{"formula": "LaSb2", "sg": "Cmce", "xc": "r²SCAN+rVV10", "DOS(E_F) [per eV per atom]": 0.27}
{"formula": "La4FeZn", "sg": "#15", "xc": "r2SCAN", "DOS(E_F) [per eV per atom]": 0.95}